At the revTPSS level, MoW (space group #141) shows a density of states within about 0.4 eV of the Fermi level of 0.558 states/eV per atom.
At the GGA-PBEsol level, E-phase NiTiSi ((010) plane strained biaxially by -1.5%) shows a density of states within about 0.4 eV of the Fermi level of 0.544 states/eV per atom, an energy relative to the unstrained cell of 5.973 meV/atom and a mean in-plane stress, positive in tension of -4.894 GPa.
At the GGA-PBEsol level, Zr<sub>4</sub>Hf<sub>2</sub>CO<sub>5</sub> (space group #156) (at the lattice parameters of Hf<sub>2</sub>Zr<sub>4</sub>CN<sub>5</sub>) shows a density of states within about 0.4 eV of the Fermi level of 0.404 states/eV per atom.
At the PW91 level, AuCoMn<sub>2</sub>P<sub>2</sub> (space group #31) shows a density of states within about 0.4 eV of the Fermi level of 0.699 states/eV per atom, a spin polarisation near the Fermi level of -7.87 % and a largest spin moment on one atom of 3.376 μB.
According to GGA-PBEsol, Si<sub>5</sub>C<sub>7</sub> (space group #8) has a density of states within about 0.4 eV of the Fermi level of 0.096 states/eV per atom.
According to PBE+D3(BJ), Zr<sub>3</sub>NbSe<sub>8</sub> (space group #25) has a density of states within about 0.4 eV of the Fermi level of 0.469 states/eV per atom.
According to GGA-PBE, Pt<sub>8</sub>GeSi<sub>7</sub> (space group #6) ([100]–[001] shear strain: +4.5%) has a density of states within about 0.4 eV of the Fermi level of 0.258 states/eV per atom.
According to GGA-PBEsol, NbZr<sub>2</sub>HfSe<sub>8</sub> (space group #160) (pressure: 4 GPa) has a density of states within about 0.4 eV of the Fermi level of 0.423 states/eV per atom.
At the GGA-PBE level, MoNb<sub>5</sub>C<sub>3</sub>B<sub>3</sub> (space group #156) shows a density of states within about 0.4 eV of the Fermi level of 0.439 states/eV per atom.
According to GGA-PBEsol, W<sub>2</sub>CsN<sub>6</sub> (space group #227) has a density of states within about 0.4 eV of the Fermi level of 0.995 states/eV per atom.
At the GGA-PBE level, Mo<sub>3</sub>Ti<sub>3</sub>C<sub>4</sub>Si<sub>2</sub> (space group #156) ((0001) plane strained biaxially by +0.8%) shows a density of states within about 0.4 eV of the Fermi level of 0.493 states/eV per atom.
At the GGA-PBEsol level, Ru<sub>6</sub>ThLaB<sub>4</sub> (space group #191) shows a density of states within about 0.4 eV of the Fermi level of 0.691 states/eV per atom.
At the PBE+D3(BJ) level, ReMo<sub>3</sub>S<sub>5</sub>Se<sub>3</sub> (space group #8) ((100) plane strained biaxially by +1.2%) shows a density of states within about 0.4 eV of the Fermi level of 0.258 states/eV per atom, an energy relative to the unstrained cell of 3.290 meV/atom and a mean in-plane stress, positive in tension of 2.437 GPa.
At the GGA-PBEsol level, Mo<sub>3</sub>W<sub>2</sub>TaC<sub>6</sub> (space group #156) shows a density of states within about 0.4 eV of the Fermi level of 0.280 states/eV per atom.
At the LAK level, Mo<sub>3</sub>WN<sub>4</sub> (space group #42) shows a density of states within about 0.4 eV of the Fermi level of 0.524 states/eV per atom.
At the LDA level, As<sub>3</sub>Al<sub>3</sub>N<sub>4</sub>Sb<sub>2</sub> (space group #156) shows a density of states within about 0.4 eV of the Fermi level of 0.364 states/eV per atom.
At the LAK level, Sn<sub>7</sub>Si<sub>5</sub> (space group #156) ((0001) plane strained biaxially by -3%) shows a density of states within about 0.4 eV of the Fermi level of 0.109 states/eV per atom and a mean in-plane stress, positive in tension of -3.942 GPa.
At the PW91 level, TiNbVN3 (space group P-6m2) (P-6m2 order with 14% unlike pairs) shows a density of states within about 0.4 eV of the Fermi level of 0.460 states/eV per atom.
According to r²SCAN, CoNiSi4 (space group P4/nmm) (+5.4% shear strain between [001] and [100]) has a density of states within about 0.4 eV of the Fermi level of 0.184 states/eV per atom.
According to GGA-PBE, Ti8Si7Ge (space group P2/m) (+2.4% uniaxial strain along [100], other dimensions held) has a density of states within about 0.4 eV of the Fermi level of 0.644 states/eV per atom and a uniaxial stress, positive in tension of 3.366 GPa.
At the GFN1-xTB (tight binding) level, MoSi<sub>3</sub>C<sub>4</sub> (space group #8) (-2% strain applied along the [001] axis) (remark: doubtful: the average over energy may be far from the value at the Fermi level itself, and can even change the other way) shows a density of states within about 0.4 eV of the Fermi level of 0.204 states/eV per atom.
According to rVV10, Pd<sub>3</sub>Zn<sub>2</sub> (space group #63) (at the lattice parameters of Ti<sub>2</sub>Pd<sub>3</sub>) has a density of states within about 0.4 eV of the Fermi level of 0.407 states/eV per atom.
According to revPBE, TaO<sub>2</sub> (space group #205) has a density of states within about 0.4 eV of the Fermi level of 0.699 states/eV per atom.
According to revTPSS, cubic CoSe<sub>2</sub> has a density of states within about 0.4 eV of the Fermi level of 0.467 states/eV per atom, a spin polarisation near the Fermi level of 25.36 % and a largest spin moment on one atom of 0.794 μB.